Calculated properties

* ZnInGaO4 (space group R3m), Cr on Zn's site, ordered model, charge +2, 2 unpaired electrons, no free-carrier scattering, 1e20 defects/cm³, 300 K, relaxation-time approximation: HSE06 (partly with r2SCAN force constants) + T-matrix and Boltzmann transport (remark: the same calculation in r2SCAN missed its lab check on dopants that give free carriers; the defect's scattering is probably a little low; leaves out scattering by the defect's spin or reorientation; the real, disordered material conducts heat much less well) phonon mean free path ℓ at which the normalised accumulated κ is 50% 190 nm
* monoclinic zirconia (space group #14), calculated under the RTA at a temperature of 300 K: HSE06 (partly with r2SCAN force constants) + Boltzmann transport (3- and 4-phonon and isotope scattering) (remark: the host's anharmonic force constants fit less well than usual) phonon mean free path ℓ at which the normalised accumulated κ is 10% 2.4 nm, phonon mean free path ℓ at which the normalised accumulated κ is 50% 27 nm, phonon mean free path ℓ at which the normalised accumulated κ is 90% 230 nm